With PBEsol+SOC, we obtain for BaAu3Cu2 (P6/mmm) a D(E) averaged from about 0.2 eV below to about 0.2 eV above E_F of 0.471 states/eV per atom.
Calculations on Zn5HgSSe5 (R3, #146) with hybrid DFT (HSE06) yield a computed VBM–CBM gap of 1.91 eV.
Calculations on HgCuBrI (P3m1, #156) with WC yield a computed VBM–CBM gap of 0.00 eV.
Calculations on Ge2Sb4SeTe7 (Pm, #6) (applied [010]–[001] shear of +2.25%) with B3LYP (remark: doubtful) yield a computed VBM–CBM gap of 0.82 eV.